Calculations on ordered BeGa₀.₅Al₁.₅O₄ [P2₁/c, #14] with r²SCAN yield a G of 151 GPa and a modulus of elasticity in tension of 372 GPa.
Calculations on TiNb2S6 [P63/mcm] with r²SCAN+rVV10 yield a G of 31 GPa and a modulus of elasticity in tension of 76 GPa.
Calculations on W₃V₅CrBi₄LaO₃₂ [P1, #1] with r²SCAN+rVV10 yield a G of 45 GPa and a modulus of elasticity in tension of 109 GPa.
Calculations on MgSc₄Al₆O₁₆ (magnesium scandium aluminum oxide) [Cm, #8] with r²SCAN yield a G of 80 GPa and a modulus of elasticity in tension of 207 GPa.
Calculations on In₆IrO₁₂ (indium iridium oxide) [R-3, #148] with r²SCAN+rVV10 yield a G of 64 GPa and a modulus of elasticity in tension of 171 GPa.
Calculations on KInS₂ (potassium indium sulfide) [P2₁2₁2₁, #19] with r²SCAN+rVV10 yield a G of 14 GPa and a modulus of elasticity in tension of 36 GPa.
With r²SCAN, we obtain for lanthanum oxide iodide [P4/nmm, #129] a G of 17 GPa and a modulus of elasticity in tension of 41 GPa.
With r²SCAN+rVV10, we obtain for barium diselenide [C2/c, #15] a G of 13 GPa and a modulus of elasticity in tension of 35 GPa.
With r²SCAN, we obtain for Mn₅B₂As [I4/mcm, #140] a G of 111 GPa and a modulus of elasticity in tension of 256 GPa.
Calculations on the Ni-Cu-Al compound NiCu₂Al₃ [R3m, #160] with r²SCAN yield a G of 55 GPa and a modulus of elasticity in tension of 144 GPa.
Calculations on Ca₆Ga₂O (calcium gallium oxide) [P2₁/c, #14] with r²SCAN yield a G of 17 GPa and a modulus of elasticity in tension of 43 GPa.
Calculations on PtBa₂Ge₂Si [Pmm2, #25] with r²SCAN+rVV10 yield a G of 33 GPa and a modulus of elasticity in tension of 84 GPa.
Calculations on Ba₂GaIrO₂ (barium gallium iridium oxide) [P4/nmm, #129] with r²SCAN yield a G of 34 GPa and a modulus of elasticity in tension of 90 GPa.
Calculations on ordered LiSr₂Mg₀.₅Zn₁.₅GaN₄ [P1, #1] with r²SCAN yield a G of 78 GPa and a modulus of elasticity in tension of 188 GPa.
With r²SCAN, we obtain for Mn2Ga9 [P21/c] a G of 27 GPa and a modulus of elasticity in tension of 72 GPa.
With r²SCAN, we obtain for YHf2 [P6/mmm] a G of 55 GPa and a modulus of elasticity in tension of 134 GPa.
Calculations on Ti5Se4 [I4/m] with r²SCAN yield a G of 41 GPa and a modulus of elasticity in tension of 100 GPa.
Calculations on BaLi₂GeS₄ [I-42m, #121] with r²SCAN yield a G of 23 GPa and a modulus of elasticity in tension of 58 GPa.
With r²SCAN+rVV10, we obtain for K₅In₄Br₉ (potassium indium bromide) [I4/mmm, #139] a G of 7 GPa and a modulus of elasticity in tension of 19 GPa.
With r²SCAN, we obtain for Sc₄KAs₂Te₃ [P6₃/mmc, #194] a G of 36 GPa and a modulus of elasticity in tension of 89 GPa.
Calculations on the Lu-Mn-Co compound LuMn₂₆Co₂₇ [Pm-3m, #221] with r²SCAN yield a G of 110 GPa and a modulus of elasticity in tension of 278 GPa.
Calculations on Ta₅N₆ (tantalum nitride) [P6₃22, #182] with r²SCAN yield a G of 187 GPa and a modulus of elasticity in tension of 468 GPa.
Calculations on spinel cobalt(II) chromite with r²SCAN yield a G of 83 GPa and a modulus of elasticity in tension of 218 GPa.
With r²SCAN, we obtain for TaMoC (tantalum molybdenum carbide) [C2/m, #12] a G of 151 GPa and a modulus of elasticity in tension of 383 GPa.
Calculations on the Ru-Rh-Pd-Au compound Ru₉Rh₆PdAu₈ [P-62m, #189] with r²SCAN yield a G of 67 GPa and a modulus of elasticity in tension of 182 GPa.
Calculations on NdRu2Ge2 [I4/mmm] with r²SCAN yield a G of 70 GPa and a modulus of elasticity in tension of 180 GPa.
Calculations on LaRuH₅ (lanthanum ruthenium hydride) [Immm, #71] with r²SCAN yield a G of 20.9 GPa and a modulus of elasticity in tension of 57.2 GPa.
Calculations on the Hf-Sn compound Hf₂Sn [P6₃/mmc, #194] with r²SCAN yield a G of 61 GPa and a modulus of elasticity in tension of 156 GPa.
With r²SCAN+rVV10, we obtain for Rb2HgSe [Fm-3m] a G of 11 GPa and a modulus of elasticity in tension of 28 GPa.
Calculations on the Ti-Co-Al compound Ti₂CoAl₃ [R-3m, #166] with r²SCAN yield a G of 96 GPa and a modulus of elasticity in tension of 228 GPa.
With r²SCAN+rVV10, we obtain for ZnBe3Se4 [C2] a G of 48 GPa and a modulus of elasticity in tension of 120 GPa.
Calculations on ZnBe₃Po₄ [P-43m, #215] with r²SCAN yield a G of 29 GPa and a modulus of elasticity in tension of 73 GPa.